DFT results

PBEsol predicts that hcp Au (hcp (A3) input geometry) has a resistivity–mean free path product in the basal plane of 8.148 10⁻¹⁶ Ω m² and a ρλ along the c-axis of 8.613 10⁻¹⁶ Ω m².
optPBE-vdW predicts that PdO2 in No. 166 has an elastic tensor component C33 of 42.24 GPa, an elastic tensor component C44 of 9.59 GPa and a Voigt-Reuss-Hill Poisson ratio ν_VRH of 0.268.
MACE-MPA-0 (machine-learned potential) predicts that SnNiF6 in No. 148 (-3% [0001] uniaxial strain) has a lowest optical phonon frequency at Γ (imaginary shown as negative) of 112.3 cm-1.
PBEsol+SOC predicts that IrRb4O4 in No. 12 has a magnetic moment per atom of 0.29 μB/atom.
HSE06+BSE gives Sr2MgSe3 in Immm a reflectivity R(λ = 589 nm) of 20.58 % and a refractive index n (λ = 589 nm) of 2.661.
PBEsol predicts that ordered Ta0.25Nb0.75Mo in No. 47 (+0.8% [010] uniaxial strain) has a N(E) within ~0.2 eV of EF of 0.599 states/eV per atom, an energy relative to the unstrained structure of 0.887 meV per atom and an axial stress under uniaxial loading (tensile positive) of 1.889 GPa.
PET-OMAD-S+D3(BJ) (machine-learned potential) gives LaTeO in No. 139 a lowest optical phonon frequency at Γ (imaginary shown as negative) of 47.09 cm-1.
HSE06 predicts that InPdMg4 in No. 97 has a lowest optical phonon frequency at Γ (imaginary shown as negative) of 89.70 cm-1.
r2SCAN predicts that Sr2CaAlN3 in P4/mmm has an atomic volume of 18.4 Å³/atom.
r2SCAN+D3(BJ) predicts that SnCu2Cl6 in No. 146 (biaxially strained by +1.5% in the (0001) plane) has a lowest optical phonon frequency at Γ (imaginary shown as negative) of 64.08 cm-1.
PBEsol gives Al3Fe4Ge in No. 123 a lattice parameter a of 2.846 Å, a unit cell dimension c of 11.32 Å, a ρ of 6.825 g cm⁻³ and an avg. NN distance rNN of 2.446 Å.
r2SCAN gives BaZnOSe in Cmcm (on the lattice of BaZnOS) an avg. NN distance rNN of 2.287 Å and an average of the 2 shortest interatomic distances from the Se site of 2.375 Å.
r2SCAN gives InPd2Au2 in No. 12 (remark: doubtful) an intraband plasma frequency ωp (isotropic average) of 7.371 eV.
r2SCAN gives cubic double perovskite NbAlSr2O6 (+4.5% [111] uniaxial strain) a theoretical minimum direct energy gap of 3.294 eV.
HSE06 gives AlNb5 in No. 65 a formation energy of -0.15 eV atom⁻¹.
PET-MAD-S 1.6 (machine-learned potential) gives Al5PtCu4 in No. 123 an atomic volume of 13.3 Å³/atom.
HSE06 gives AlCuNiSc in No. 216 a N(E) within ~0.2 eV of EF of 0.451 states/eV per atom, a Fermi velocity averaged over the Fermi surface of 5.783 10⁵ m/s, a polycrystalline shear modulus in the Voigt-Reuss-Hill approximation of 44.89 GPa, a Young's modulus E in the Hill approximation of 120.0 GPa, an elastic tensor component C11 of 174.6 GPa and an elastic tensor component C12 of 95.78 GPa.
r2SCAN+SOC predicts that Pd2NbTi in No. 123 has a formation energy of -0.39 eV atom⁻¹.
PBEsol predicts that ordered Mg0.5Hg0.5S0.25Se0.75 in No. 156 (remark: without LO-TO splitting) has a highest-frequency Γ mode without LO–TO splitting of 340 cm-1.
PBEsol gives In2RhSc3 in No. 123 a formation energy of -0.66 eV atom⁻¹.
r2SCANh gives CsRbKBi in F-43m (on the lattice of CsRbKSb) a theoretical VBM–CBM gap of 1.43 eV.
PBEsol+DMFT predicts that Sn4Mn in No. 229 has a theoretical VBM–CBM gap of 0.00 eV.
PBEsol predicts that YTl2BiSe3S in Pm (remark: doubtful) has an average high-frequency dielectric constant of 12.92 and a polarization-averaged long-wavelength refractive index of 3.595.
PET-OMAD-S (machine-learned potential) predicts that AgYBaTe3 in No. 63 has a formation energy of -1.26 eV atom⁻¹.
HSE06 gives CdPb4STe4 in No. 160 a theoretical minimum direct energy gap of 1.089 eV.
vdW-DF gives ordered Ta3Te1.5S0.5 in No. 38 (-2% [010] uniaxial strain) a theoretical VBM–CBM gap of 0.00 eV.
HSE06 predicts that YCo2Si2 in I4/mmm has a N(E) within ~0.2 eV of EF of 0.225 states/eV per atom.
r2SCAN+SOC gives Ta2WRu2 in I4mm a formation energy of -0.12 eV atom⁻¹.
r2SCAN predicts that ordered Zn0.8Hg0.2Se0.2Te0.8 in No. 82 has an effective mass of electrons of 0.09 m_e.
r2SCAN+D3(BJ) gives ZrWS4 in Cm (remark: without LO-TO splitting) a highest-frequency Γ mode without LO–TO splitting of 400 cm-1.
GAM predicts that ZnCo4Hf3 in No. 166 has a magnetic moment per atom of 0.26 μB/atom.
LDA predicts that Cu4AlGaS6 in Cm has a N(E) within ~0.4 eV of EF of 0.508 states/eV per atom.